Calculated properties

When an O atom (bonded to 1 In, 1 Ga and 2 Zn; 2.77 Å from the defect) at an O vacancy (charge 0; the missing O was bonded to 3 Ga; nearest metals Ga at 1.7 Å, Ga at 1.9 Å, Ga at 2.4 Å, Ga at 2.8 Å and Zn at 3.3 Å) in amorphous InGaZnO4 (cooled at 3 K/ps) is calculated with HSE06 on r2SCAN geometries (remark: such values missed their lab check; a learned potential made the glass), the quadrupole coupling C_Q of ¹⁷O is -4.02 MHz.
When the removal of one surface atom as SiF3(g) on silicon (111) surface, fully hydrogen-terminated with one H per top Si atom, after adsorbing 2.6 HF per nm² (1.15 nm² cell) is calculated with rev-vdW-DF2//r2SCAN+rVV10 (remark: not checked against measurements; a rebuilt layer, which a real surface needn't reach; an upper bound), the removal energy (at the easiest site found, with any ligands taken from the surface) is 3.05 eV.
We ran r2SCAN+rVV10 on rev-vdW-DF2 geometries on an ordered monolayer of the phosphonic acid C8H19O3P (R-PO(OH)2 → RPO3H* + H*, R = octyl, H* on a surface anion) on bare monoclinic WO3(001) (remark: not checked against measurements; a small difference, which magnifies errors; at one density or more, protons moved, so the layer isn't quite the equation's product) and found that its reaction energy per added molecule (on going from 1.84 to 3.69 per nm², negative if favourable) is -2.6 eV.
When Si replacing Ga (Si(Ga)) in CuAu-ordered AlGaAs2 in #115 (an ordered alloy) is calculated with HSE (remark: a less sure level; may be too deep; this method missed its lab check), the transition level above valence band (+1/0) is 1.75 eV and the transition level below conduction band (+1/0) is 0.10 eV.